According to PBE, a (111) film of Co (about 8 Å thick, with Ni for the outermost Co) has a net magnetic moment of 1.2 μB/atom.
At the PBE level, VTiO4 (I-4m2) shows a net magnetic moment of 0.2 μB/atom.
According to LDA, CrTi2N3 (P-3m1) has a net magnetic moment of 0.3 μB/atom.
At the r2SCAN level, HfTaTiRuO8 (P-1) shows a net magnetic moment of 0.1 μB/atom.
At the LDA level, an ultrathin sheet of CoPAs2Cl2 (C2) (1-layer-thick film) shows a net magnetic moment of 0.2 μB/atom.
According to PBE, FeNi(100) (C2/m) (16.4 Å thick film) has a net magnetic moment of 1.7 μB/atom.
According to PBE, the (100) surface of CoNiAl2 (I4/mmm) (6.1 Å film) has a net magnetic moment of 0.0 μB/atom.
According to PBE, Cd2EuAs2(0001) (P-3m1) (21.8 Å thick film) has a net magnetic moment of 1.4 μB/atom.
According to RPBE, NiCo2Fe3(010) (Cmmm) (5.8 Å thick film) has a net magnetic moment of 2.1 μB/atom.
At the r²SCAN+rVV10 level, a sheet of H2NiO2 (P-3m1) (2 layers) shows a net magnetic moment of 0.4 μB/atom.
At the PBE level, GaCo2FeTi2 (Cmcm) shows a net magnetic moment of 0.4 μB/atom.
At the LDA level, Al5Ni4Co (Cmmm) shows a net magnetic moment of 0.0 μB/atom.
At the PBEsol level, a (110)-cut slab of InN (ca. 8 Å thick, outermost indium exchanged for titanium) shows a net magnetic moment of 0.1 μB/atom.
At the PBEsol level, Au2Ti(100) (I4/mmm) (8.5 Å thick film) shows a net magnetic moment of 0.2 μB/atom.
At the PBEsol level, the (10-10) surface of NiAs-type CrSb (P63/mmc) (7.0 Å film) shows a net magnetic moment of 1.5 μB/atom.
According to PBE+D3(BJ), VSnSe4 (P2/m) has a net magnetic moment of 0.1 μB/atom.
At the RPBE level, H4MnO2BrCl (Cm) shows a net magnetic moment of 0.6 μB/atom.
According to PBE, the (110) surface of B2 CoFe (Pm-3m) (4.0 Å film) has a net magnetic moment of 2.3 μB/atom.
According to PBEsol, Ni6Co3Ru2Fe (Cm) has a net magnetic moment of 0.8 μB/atom.
According to PBE+D3(BJ), an ultrathin sheet of VScTe10 (Amm2) (2-layer) has a net magnetic moment of 0.1 μB/atom.
According to r²SCAN+rVV10, antiperovskite Fe4N has a net magnetic moment of 2.2 μB/atom. In the lab, Fe4N (Pm-3m) shows a saturation moment per atom of 1.78 μB (cubic, low temperature).
According to PBEsol, RuPdSi (P-62m) has a net magnetic moment of 0.1 μB/atom.
At the PBEsol level, α-Fe shows a net magnetic moment of 2.1 μB/atom. When it is measured, the saturation moment per atom is 2.2 μB (bulk).
According to PBEsol+U, CuCrS2 (R3m) has a net magnetic moment of 0.8 μB/atom.